NbSe2ICl (P-1); r²SCAN+rVV10; barrier height for layer gliding 3.04 meV/Å^2; energy barrier for interlayer sliding at the more resistant gap if two exist 3.04 meV/Å^2
SnO2 (P42/nmc); optB86b-vdW; computed band gap Eg 0.89 eV [measured: SnO2 (phase not stated): band gap 3.5 eV (approximate value, undoped n-type)]